Computed values

According to a collision-limit estimate on ωB97M(2)//PBE0-D3(BJ), the gas-phase reaction In(nacnac)3 → In(nacnac)2 + nacnac (nacnac: N,N'-dimethyl-2,4-pentanediiminato) (remark: not checked against measurements) has a maximum possible log10 k∞ at 200 °C, k∞ in s⁻¹ of -16.5, a maximum possible log10 k∞ at 300 °C, k∞ in s⁻¹ of -9.6 and a maximum possible log10 k∞ at 400 °C, k∞ in s⁻¹ of -4.8.